{"formula": "indium mononitride", "case": "-1% uniaxial strain parallel to [0001]", "measured": "unstrained InN (wurtzite, P63mc): hole mobility = 30 cm²/(V s) (300 K)", "xc": "PBEsol on HSE06 bands + SOC", "isotropically averaged hole mobility (T = 300 K) [cm² V⁻¹ s⁻¹]": 50.08, "μp (∥ stress, 300 K) [cm² V⁻¹ s⁻¹]": 49.30, "mean transverse hole mobility μh (⊥ loading axis, T = 300 K) [cm² V⁻¹ s⁻¹]": 50.46}
{"formula": "CuAu-ordered GaAlN2", "sg": "P-4m2", "case": "+2.4% biaxial strain in the (001) plane", "measured": "Al0.5Ga0.5N (alloy, wurtzite, P63mc): hole mobility = 2.7 cm²/(V s) (film, 2.2e+17 carriers per cm³, p-type, Mg-doped, on AlN/sapphire template)", "xc": "PBEsol on HSE06 bands + SOC", "isotropically averaged hole mobility (T = 300 K) [cm² V⁻¹ s⁻¹]": 34.62, "mean μp within the strained plane at T = 300 K [cm² V⁻¹ s⁻¹]": 33.35, "hole mobility μ⊥ at 300 K (perpendicular to the strain plane) [cm² V⁻¹ s⁻¹]": 37.16}
{"formula": "tetragonal lead titanium oxide", "case": "(001) in-plane biaxial strain of -3%", "xc": "PBEsol on HSE06 bands + SOC", "isotropically averaged hole mobility (T = 300 K) [cm² V⁻¹ s⁻¹]": 65.34, "mean μp within the strained plane at T = 300 K [cm² V⁻¹ s⁻¹]": 79.64, "hole mobility μ⊥ at 300 K (perpendicular to the strain plane) [cm² V⁻¹ s⁻¹]": 36.72}
{"formula": "Sc2GaN3", "sg": "I4/mmm", "xc": "PBEsol on HSE06 bands + SOC", "remark": "doubtful", "isotropically averaged hole mobility (T = 300 K) [cm² V⁻¹ s⁻¹]": 164.9, "hole drift mobility μp (⊥ c, T = 300 K) [cm² V⁻¹ s⁻¹]": 199.3}
{"formula": "wurtzite boron monoarsenide", "xc": "PBEsol on HSE06 bands + SOC", "remark": "doubtful", "isotropically averaged hole mobility (T = 300 K) [cm² V⁻¹ s⁻¹]": 5644, "hole drift mobility μp (⊥ c, T = 300 K) [cm² V⁻¹ s⁻¹]": 6864}
{"formula": "B2AsSb", "sg": "P-4m2", "case": "+1.2% biaxial strain in the (001) plane", "xc": "PBEsol on HSE06 bands + SOC", "isotropically averaged hole mobility (T = 300 K) [cm² V⁻¹ s⁻¹]": 1866, "mean μp within the strained plane at T = 300 K [cm² V⁻¹ s⁻¹]": 1834, "hole mobility μ⊥ at 300 K (perpendicular to the strain plane) [cm² V⁻¹ s⁻¹]": 1930}
{"formula": "YGaN2", "sg": "No. 115", "case": "(110) in-plane biaxial strain of -0.75%", "xc": "PBEsol on HSE06 bands + SOC", "isotropically averaged hole mobility (T = 300 K) [cm² V⁻¹ s⁻¹]": 38.80, "mean μp within the strained plane at T = 300 K [cm² V⁻¹ s⁻¹]": 42.44, "hole mobility μ⊥ at 300 K (perpendicular to the strain plane) [cm² V⁻¹ s⁻¹]": 31.53}
{"formula": "ordered AlAs0.5Sb0.5", "sg": "No. 115", "case": "(001) in-plane biaxial strain of -2%", "xc": "PBEsol on HSE06 bands + SOC", "remark": "doubtful", "isotropically averaged hole mobility (T = 300 K) [cm² V⁻¹ s⁻¹]": 798.3, "mean μp within the strained plane at T = 300 K [cm² V⁻¹ s⁻¹]": 923.2, "hole mobility μ⊥ at 300 K (perpendicular to the strain plane) [cm² V⁻¹ s⁻¹]": 548.6}
{"formula": "TiSiC2", "sg": "R3m", "case": "-0.75% biaxial strain in the (0001) plane", "xc": "PBEsol on HSE06 bands + SOC", "isotropically averaged hole mobility (T = 300 K) [cm² V⁻¹ s⁻¹]": 39.73, "mean μp within the strained plane at T = 300 K [cm² V⁻¹ s⁻¹]": 26.41, "hole mobility μ⊥ at 300 K (perpendicular to the strain plane) [cm² V⁻¹ s⁻¹]": 66.38}
{"formula": "ordered In0.5Al0.5P", "sg": "No. 115", "case": "(100) in-plane biaxial strain of +2.4%", "xc": "PBEsol on HSE06 bands + SOC", "isotropically averaged hole mobility (T = 300 K) [cm² V⁻¹ s⁻¹]": 217.2, "mean μp within the strained plane at T = 300 K [cm² V⁻¹ s⁻¹]": 95.79, "hole mobility μ⊥ at 300 K (perpendicular to the strain plane) [cm² V⁻¹ s⁻¹]": 460.0}
{"formula": "B2NP", "sg": "No. 122", "case": "(110) in-plane biaxial strain of +1%", "xc": "PBEsol on HSE06 bands + SOC", "remark": "doubtful", "isotropically averaged hole mobility (T = 300 K) [cm² V⁻¹ s⁻¹]": 124.2}
{"formula": "AlBNAs", "sg": "R3m", "case": "-1% uniaxial strain along [0001]", "xc": "PBEsol on HSE06 bands + SOC", "remark": "doubtful", "isotropically averaged hole mobility (T = 300 K) [cm² V⁻¹ s⁻¹]": 282.7, "μp (∥ stress, 300 K) [cm² V⁻¹ s⁻¹]": 34.77, "mean transverse hole mobility μh (⊥ loading axis, T = 300 K) [cm² V⁻¹ s⁻¹]": 406.7}
{"formula": "SrAlSiH", "sg": "No. 156", "xc": "PBEsol on HSE06 bands + SOC", "isotropically averaged hole mobility (T = 300 K) [cm² V⁻¹ s⁻¹]": 212.2, "hole drift mobility μp (⊥ c, T = 300 K) [cm² V⁻¹ s⁻¹]": 238.4, "c-axis μp at 300 K [cm² V⁻¹ s⁻¹]": 159.7, "mean μp within the strained plane at T = 300 K [cm² V⁻¹ s⁻¹]": 238.4, "hole mobility μ⊥ at 300 K (perpendicular to the strain plane) [cm² V⁻¹ s⁻¹]": 159.7}